La2AgZn3Ga4 (space group P-4m2)
functional: r2SCAN
Bader partial charge averaged over La sites: 1.49 e
Bader partial charge averaged over Ag sites: -0.61 e
Bader partial charge averaged over Zn sites: -0.30 e
Bader partial charge averaged over Ga sites: -0.37 e

Ag2As2O7 (space group C2/c)
functional: HSE06
calculated band gap: 2.17 eV

rhombohedral Zn3NiMg2 (space group R-3m)
functional: r2SCAN
average atomic basin volume of magnesium from Bader analysis: 6.3 Å3
average atomic basin volume of nickel from Bader analysis: 19.9 Å3
average atomic basin volume of zinc from Bader analysis: 19.0 Å3

orthorhombic GaCuIrNi (space group Pmmm)
functional: r2SCAN
plasma frequency ωp: 5.29 eV
√⟨v_F²⟩: 4.45 ×10⁵ m/s
ρλ: 8.87 ×10⁻¹⁶ Ω m²
smallest principal plasma frequency: 5.09 eV
largest principal plasma frequency: 5.59 eV
product of resistivity and electron mean free path along the most favourable axis: 8.05 ×10⁻¹⁶ Ω m²